Calculated properties

Crystal, Space group, Case, Functional, Remark, Result
cementite-type Pd3P, -, -, r2SCAN meta-GGA, -, density of states within about 0.4 eV of the Fermi level 0.361 states/eV per atom
WCo2Al, Fm-3m, spins alternating (110) planes, GGA-PBE, -, density of states within about 0.4 eV of the Fermi level 0.811 states/eV per atom; largest spin moment on one atom 0.852 μB; energy relative to the ferromagnetic start 3.31 meV per Co atom
tetragonal La2CoO4, I4/mmm, no spin, GGA-PBE, "doubtful: the average over energy may be far from the value at the Fermi level itself, and can even change the other way", density of states within about 0.4 eV of the Fermi level 0.408 states/eV per atom
ordered Nb0.75Ta0.25O2, C222, at 8 GPa, r2SCAN meta-GGA, "doubtful: the average over energy may be far from the value at the Fermi level itself, and can even change the other way", density of states within about 0.4 eV of the Fermi level 0.167 states/eV per atom
CrTaN2, P4/mmm, spins ferromagnetic, TPSS, -, density of states within about 0.4 eV of the Fermi level 0.434 states/eV per atom; spin polarisation near the Fermi level 3.54 %; largest spin moment on one atom 2.485 μB
WMo2N3, C2/m, C2/m order with 50% unlike pairs, LAK, -, density of states within about 0.4 eV of the Fermi level 0.440 states/eV per atom
ordered Hf0.25Ti0.75Si2, Amm2, -, rSCAN, -, density of states within about 0.4 eV of the Fermi level 0.262 states/eV per atom
NbZrMo2Si8, Amm2, -, r2SCAN meta-GGA, -, density of states within about 0.4 eV of the Fermi level 0.380 states/eV per atom